Simulation summary

TaWO4 (space group Cmmm), (010) surface, 7.0 Å film | DFT-PBEsol | surface energy γ: 1.31 J/m²
Na3CoO3 (space group I-43m, #217), Sn replacing Co, substituted fraction x = 1/4 | DFT-PBE | computed largest eigenvalue gap in the neighborhood of the Fermi level: 0.611 eV
MoS2, Cl substituting for S in a sheet, 7.14% Cl | DFT-r2SCAN | computed largest eigenvalue gap in the neighborhood of the Fermi level: 1.309 eV | computed energy gap between occupied and unoccupied states: 0.000 eV
(100) SrScSi4 surface (space group I-4m2, #119), thickness t = 4.2 Å | DFT-r2SCAN (remark: doubtful) | density of states within about 0.2 eV of the Fermi energy: 0.393 states/eV per atom